Simulation summary

Q: What does RPBE on rescaled r²SCAN geometries give for S bound to the Ir vacancy in IrAl (Pm3̄m) (remark: not checked against measurements; the real crystal is probably full of vacancies, unlike this ideal one; the small cell strains the interstitial, raising its energy)?
A: The log10 of the vacancies per host atom needed to trap half of the S (100 °C) is -45.8, the log10 of the vacancies per host atom needed to trap half of the S (400 °C) is -25.6 and the log10 of the vacancies per host atom needed to trap half of the S (800 °C) is -16.3.

Task: estimate the RPBE on rescaled r²SCAN geometries result for S trapped at a vacancy of Si in NiSi (Pnma) (remark: not checked against measurements).
Answer: log10 of the vacancies per host atom needed to trap half of the S (100 °C) -49.9, log10 of the vacancies per host atom needed to trap half of the S (400 °C) -27.8 and log10 of the vacancies per host atom needed to trap half of the S (800 °C) -17.6

Task: estimate the RPBE on rescaled r²SCAN geometries result for vacancy-trapped sulfur in Cu (copper) (Fm3̄m) (remark: not checked against measurements).
Answer: log10 of the vacancies per host atom needed to trap half of the S (100 °C) -36.5, log10 of the vacancies per host atom needed to trap half of the S (400 °C) -20.7 and log10 of the vacancies per host atom needed to trap half of the S (800 °C) -13.4

Q: What does r2SCAN give for S trapped at a vacancy of Si in RuSi (Pm-3m) (remark: not checked against measurements; the small cell strains the interstitial, raising its energy)?
A: The log10 of the vacancies per host atom needed to trap half of the S (100 °C) is -58.1, the log10 of the vacancies per host atom needed to trap half of the S (400 °C) is -32.2 and the log10 of the vacancies per host atom needed to trap half of the S (800 °C) is -20.2.

Task: estimate the r2SCAN result for S bound to the Ti vacancy in TiAl (titanium aluminide) (P4/mmm) (remark: not checked against measurements; run without spin, though r2SCAN would give the crystal moments).
Answer: log10 of the vacancies per host atom needed to trap half of the S (100 °C) -31.1, log10 of the vacancies per host atom needed to trap half of the S (400 °C) -17.8 and log10 of the vacancies per host atom needed to trap half of the S (800 °C) -11.6

Q: What does PBEsol on rescaled r²SCAN geometries give for S bound to the Ti vacancy in TiN (titanium nitride) (Fm3̄m) (remark: not checked against measurements; the small cell strains the interstitial, raising its energy)?
A: The log10 of the vacancies per host atom needed to trap half of the S (100 °C) is -35.6, the log10 of the vacancies per host atom needed to trap half of the S (400 °C) is -20.1 and the log10 of the vacancies per host atom needed to trap half of the S (800 °C) is -12.9.

Task: estimate the PBEsol on rescaled r²SCAN geometries result for S bound to the Co vacancy in CoAl (cobalt aluminide) (Pm3̄m) (remark: not checked against measurements; run without spin, though r2SCAN would give the crystal moments; the small cell strains the interstitial, raising its energy).
Answer: log10 of the vacancies per host atom needed to trap half of the S (100 °C) -46.4, log10 of the vacancies per host atom needed to trap half of the S (400 °C) -25.8 and log10 of the vacancies per host atom needed to trap half of the S (800 °C) -16.4